formula; symmetry; system; functional; remark; result
AgAu2Nb; P4/mmm; (110) facet, 6.1 Å film; DFT (PBEsol); -; surface energy σ 1.62 J/m^2
Al4Ca2PdZn3; P-4m2; -; r2SCAN-L; -; density of states within about 0.4 eV of the Fermi energy 0.454 states/eV per atom
BeMgP4PbSn; I-4; -; hybrid DFT (HSE06); -; V/N 22.7 Å3/atom
niobium(IV) selenide (NbSe2); Cm; antimony atom occupying a selenium lattice site (site 2 of 2), 1 in 24; r2SCAN+D3(BJ); doubtful: the cells may differ in a second way, such as a distortion that only some of them made, so their differences needn't come from the stated change; density of states within about 0.4 eV of the Fermi energy 0.629 states/eV per atom
La2CdZnAs2O2; P-4m2; neutral As-on-Zn antisite, 32-atom cell, from the pure elements; DFT (PBEsol); -; E_f 2.17 eV
BaO4Sb2; C2/m; -; r2SCAN+D3(BJ); -; V/N 20.6 Å3/atom
Al4AuPdY2; Amm2; (010) facet, 6.5 Å film; SCAN+rVV10; -; theoretical energy band gap 0.00 eV
cadmium silicon diphosphide (CdSiP2); I-42d; -; MS1; -; V/N 21.3 Å3/atom
MnFe2Al; I4/mmm; Ge substituting for Al, 1 in 8; DFT (PBEsol); -; "lattice parameter a 3.955 Å; c-axis lattice parameter 5.613 Å; mean distance between the dopant and its 8 nearest neighbours 2.407 Å; change in cell volume per atom 0.191 %"
B2 AlSc; Pm-3m; -; DFT (PBEsol); -; "density of states within about 0.4 eV of the Fermi energy 0.505 states/eV per atom; G_H 45.78 GPa; E_VRH 115.9 GPa; second-order elastic constant C11 100.2 GPa; second-order elastic constant C12 73.49 GPa; second-order elastic constant C44 97.50 GPa"
GeNi8SiY2; Immm; -; DFT (r2SCAN); -; "density of states within about 0.4 eV of the Fermi energy 0.621 states/eV per atom; excess enthalpy over a mechanical mixture of Cmmm YNi4Si and Cmmm YNi4Ge -0.059 meV per atom"
Co6FeMnNi6; P-6; -; hybrid DFT (HSE06); -; "density of states within about 0.4 eV of the Fermi energy 0.386 states/eV per atom; spin polarization near the Fermi level -40.80 %; maximum local spin moment 3.834 μB"
BaMnPtO6; P312; (11-20) surface, 5.1 Å film; r2SCAN+rVV10; -; surface energy σ 0.99 J/m^2
CrNi4; I4/m; (101) surface, 8.7 Å film; LDA (VWN); doubtful: it includes the strain energy of another functional's geometry; surface energy σ 3.44 J/m^2
Al3CuPt2; P-4m2; germanium atom occupying an aluminum lattice site (next to 4 Pt), 1 in 12; r2SCAN+SOC; doubtful: it includes the strain energy of another functional's geometry; substitution energy E_sub 0.86 eV
Ta3MoC2; P3m1; neutral Ta vacancy (site 2 of 3), 24-atom cell, from the pure elements; DFT (PBEsol); -; E_f 5.05 eV